Calculated properties

* orthorhombic lithium magnesium hydride (Li2MgH4) [Cmmm, orthorhombic], reaction: release_H2: the RPA on a reaction (on r2SCAN's orbitals) energy to give off H2 by the RPA 0.58 eV per molecule